We ran r2SCAN on Pca21-phase HfO2 doped with 3.12% La and 3.12% Y (cation-site basis) and containing 1.56% compensating O vacancies (O-site basis) (zero stress, single Hf30LaYO63 SQS, single domain, axis 1 ∥ long axis, axis 3 ∥ P (fluorite reference)) (remark: not checked against measurements) and found that its C44 is 91 GPa, its C55 is 84 GPa and its C66 is 121 GPa.

We ran r²SCAN+rVV10 on orthorhombic HfO2 (Pbcn, nonpolar) doped with 3.12 cation% La and 1.56 anion% H (zero external stress, random alloy modelled by one Hf31LaO63H SQS) and found that its mean Bader charge on La atoms is 2.15 e, its mean Bader charge on Hf atoms is 2.73 e, its mean Bader charge on O atoms is -1.37 e and its mean Bader charge on H atoms is -0.64 e.

We ran r²SCAN on HSE06 geometries on the S(N)–Vac(B) center in c-BN (charge +1, spin 1/2, about Cs symmetry, nucleus: B with 4 N at 1.53 to 1.56 Å, 1.53 Å from the atom with the most spin, mean of 2 alike) (remark: may be spin-contaminated) and found that its CQ(¹¹B) is -0.21 MHz and its Voronoi spin population of the atom is -0.009 electrons.

We ran r2SCAN on an O atom (bonded to 4 Zn; 2.60 Å from the defect) at an O vacancy holding two H (charge 0; as two H on metals; the missing O was bonded to 2 In and 2 Zn; nearest metals Zn at 2.1 Å, In at 2.3 Å, In at 2.5 Å, In at 3.0 Å and Zn at 3.3 Å) in amorphous indium zinc oxide with an atomic In:Zn ratio of 2:1 (remark: such values missed their lab check; a learned potential made the glass; includes a lasting rearrangement of the glass) and found that its ¹⁷O NMR quadrupolar coupling parameter C_Q is 2.34 MHz and its electric-field-gradient (EFG) asymmetry η is 0.74.

When the ligand exchange [TaO(OH)3(H2O)2] + C6H6O3 → [Ta(C6H5O3)(OH)4] + 2 H2O in water (ligand, in any protonation state: maltolate) is calculated with ωB97M-V/SMD//B3LYP-D4 with 12 explicit outer waters plus a DLPNO-CCSD(T) correction found without them (remark: not checked against measurements, and ωB97M-V/SMD's mean absolute error on binding constants is 2.5 log units), the logarithm of the equilibrium constant (log_10 K) at 25 °C is 2.6.

When He(i) in cubic RhAl in Pm-3m, cubic (He partial pressure 1 bar, compound phases not considered) is calculated with RPBE on rescaled r²SCAN geometries (remark: not checked against measurements), the common logarithm of the equilibrium He-to-host atom ratio in solid solution at 100 °C is -79.4, the common logarithm of the equilibrium He-to-host atom ratio in solid solution at 400 °C is -46.4 and the common logarithm of the equilibrium He-to-host atom ratio in solid solution at 800 °C is -31.1.

When an O vacancy–F complex in the interface region of SiO2 on Si(001), model no. 3 (located in Si, interface 1 at a distance of 0.3 Å) is calculated with HSE06 (remark: one site in one model; a metastable level; this method missed its lab check), the trap energy ET − EV for the +1/0 transition, referenced to the Si valence band is 1.01 eV and the trap energy ET − EV for the 0/-1 transition, referenced to the Si valence band is 0.91 eV.

We ran PBEsol on HSE06 geometries on the model's only Ge atom bonded to two Ge, one H and one O in the Ge in a stack of GeO2-covered Ge(001) (remark: atoms' shifts narrowly missed their lab check; one small model of the interface) and found that its initial-state Ge 2p binding-energy shift (relative to the mean line inside the Ge) is -0.18 eV.

When the gas-phase ligand exchange WHBr4 + AlH3 → WH2Br3 + AlH2Br is calculated with ωB97X-D3(BJ), the entropy change of the reaction at 298 K and 1 bar is 31.6 J/(mol K) and the ZPE contribution to the enthalpy of reaction is 3.6 kJ/mol.

We ran r²SCAN ΔSCF on r²SCAN+rVV10 geometries on an S atom (in COS; bonded to C, and to Hf of the surface) of reacted COS (turned into CHO2S (with OH from the slab, on Hf)) on hydroxyl-covered monoclinic HfO2(-111) with OH densities of 2.3 nm⁻² (terminal) and 2.3 nm⁻² (bridging) (coverage 0.76 × 10¹⁴ cm⁻²) (remark: not checked against measurements; other products may be lower) and found that its S 2p3/2 BE shift (reference: S attached to C in COS vapor) is -3.29 eV, its initial-state contribution to the S 2p3/2 core-level shift relative to S bonded to C in gas-phase COS is -1.18 eV and its core-hole screening part of the S 2p3/2 CLS relative to S bonded to C in an isolated COS molecule is -2.11 eV.

We ran HSE06+rVV10 on r²SCAN+rVV10 geometries on Pb adatom on free-standing 1H-MoSe2 monolayer with a MoSe_6 vacancy, one Mo removed with all six nearest Se (remark: the same calculation in r2SCAN+rVV10 missed its lab check; the empty opening is metastable) and found that its energy at the most stable site relative to an adatom on the pristine sheet is -5.24 eV.

When the reaction O-H* + O-Zr(NEt2)3* → (O)2Zr(NEt2)2* + HNEt2 (later ligand exchange; following O-H* + Zr(NEt2)4 → O-Zr(NEt2)3* + HNEt2; the grafted Zr is bonded to one O of the surface) on a-SiO2 surface with an areal OH density of 4.1 × 10¹⁴ cm⁻² (1.45 nm² surface cell) is calculated with RPBE//r²SCAN+rVV10 (remark: not checked against measurements; one patch of a glass that a learned potential made), the ΔEr (to separated products, best site found) is -1.05 eV.

When a Zn atom (bonded to 4 O; 3.95 Å from the defect) at an O vacancy holding two H (charge 0; as two H on metals; the missing O was bonded to 3 In and 1 Zn; nearest metals In at 1.7 Å, Zn at 2.3 Å, In at 2.4 Å, In at 2.7 Å and In at 3.6 Å) in amorphous indium zinc oxide with an atomic In:Zn ratio of 1:3 is calculated with HSE06 on r²SCAN geometries (remark: such values missed their lab check; a learned potential made the glass), the zinc-67 quadrupolar coupling C_Q is 19.7 MHz.

When Na on Al's site in alpha-Al2O3 in R-3c (net spin 1 μB at charge -1 and 0 μB at charge -2) is calculated with DD-r²SCAN (remark: such values missed their lab check), the reorganization energy in charge state -1, from the optimized geometry of charge state -2 is 1.50 eV, the Huang-Rhys parameter for charge state -1, from the relaxed geometry of charge state -2 is 21, the effective harmonic phonon energy of the q = -1 potential energy curve in the -1/-2 configuration coordinate diagram is 66 meV, the reorganization energy in charge state -2, from the optimized geometry of charge state -1 is 1.68 eV, the Huang-Rhys parameter for charge state -2, from the relaxed geometry of charge state -1 is 22 and the effective harmonic phonon energy of the q = -2 potential energy curve in the -1/-2 configuration coordinate diagram is 70 meV.

When Pt(MeCp)Me3 adsorbed on bare hexagonal La2O3(0001) (molecular adsorption, coverage 0.83 nm⁻²) is calculated with r²SCAN+rVV10, the surface preparation energy (distortion to the adsorption geometry) is 0.22 eV, the molecular deformation energy on adsorption is 0.05 eV, the interaction energy of the strained adsorbate and surface in the distortion/interaction analysis is -1.08 eV and the adsorption energy contribution from nonlocal vdW correlation is -0.51 eV.

When an O atom (bonded to 3 In and 1 Ga; 3.88 Å from the defect) at interstitial H (charge -1; as a hydroxyl; nearest metals Ga at 2.4 Å, Ga at 2.6 Å, In at 2.7 Å, Ga at 2.9 Å and In at 2.9 Å) in amorphous indium gallium oxide with an atomic In:Ga ratio of 1:2 is calculated with LAK on r²SCAN geometries (remark: such values missed their lab check; a learned potential made the glass; metals trap two of the electrons, and in HSE06 such forms are almost never as stable as charge +1; includes a lasting rearrangement of the glass), the ¹⁷O NMR quadrupolar coupling parameter C_Q is -1.94 MHz.